{"compound": "ZrV4Ru5", "space_group": "P4/mmm", "system": "(110) surface, 4.2 Å film", "method": "optB88-vdW", "remark": "doubtful: it includes the strain energy of another functional's geometry", "surface energy per unit area [J/m^2]": 2.5}
{"compound": "SrSn3", "space_group": "No. 166", "system": "Ba on the Sr site (Ba_{Sr}) (site 1 of 2), 1 out of 8", "method": "PBEsol", "cell parameter a [Å]": 6.915, "unit-cell parameter c [Å]": 32.77, "mean dopant–neighbour distance over the 12 closest atoms [Å]": 3.512, "volumetric strain based on volume per atom [%]": 1.252}
{"compound": "Ba2FeTaO6", "space_group": "No. 123", "system": "neutral vacant O site (Va_{O}) (next to 1 Fe and 1 Ta), 30-atom host supercell, chemical potentials taken from the elemental phases", "method": "r2SCAN", "remark": "not the ground state; doubtful: the run may have ended in a false, metastable or unconverged electronic or spin state", "E_f [eV]": 4.9}
{"compound": "Sc2Au4ZnGa", "space_group": "R-3m", "system": "(10-10) surface, 5.3 Å film", "method": "HSE06", "remark": "doubtful: it includes the strain energy of another functional's geometry", "surface energy per unit area [J/m^2]": 0.9}
{"compound": "K5AuCl4", "space_group": "C2/m", "system": "Ba substituting for K (next to 6 Cl), 1 in 25", "method": "HISS", "remark": "doubtful: the run may have ended in a false, metastable or unconverged electronic or spin state", "computed widest DOS gap near the Fermi level EF [eV]": 3.314, "M_tot per cell [μ_B]": 1, "largest on-site spin moment [μ_B]": 0.070}
{"compound": "CaTi2WO8", "space_group": "No. 12", "system": "(110) facet, 14.1 Å slab", "method": "HSEsol+SOC", "remark": "doubtful: it includes the strain energy of another functional's geometry", "surface energy per unit area [J/m^2]": 1.0}
{"compound": "TaW2Mo", "space_group": "No. 123", "system": "Hf on the Ta site (Hf_{Ta}), 1 out of 8", "method": "r2SCAN", "ΔE_sub [eV]": 0.5}
{"compound": "Ca6Mg2O", "space_group": "Fm-3m", "system": "Cl substituting for O, 1 in 4", "method": "r2SCAN+rVV10", "electronic density of states near the Fermi level (within about 0.4 eV) [states/eV per atom]": 0.742}
{"compound": "FePd2O6", "system": "nanosheet", "method": "PBEsol+SOC", "remark": "doubtful", "work function Φ [eV]": 7.0}
{"compound": "NbS3-I", "space_group": "P-1", "system": "Ta substituting for Nb (site 1 of 2), 1 in 8", "method": "HSE06+D3(BJ)", "ΔE_sub [eV]": 0.1}
{"compound": "RbTlCdSe2", "space_group": "No. 12", "system": "As on the Se site (As_{Se}) (3-fold site), 1 out of 12", "method": "LDA", "remark": "doubtful: it includes the strain energy of another functional's geometry", "ΔE_sub [eV]": 1.9}
{"compound": "HfIr2In", "space_group": "No. 139", "system": "(100) facet, 6.4 Å slab", "method": "HSE06", "remark": "doubtful: it includes the strain energy of another functional's geometry", "surface energy per unit area [J/m^2]": 2.3}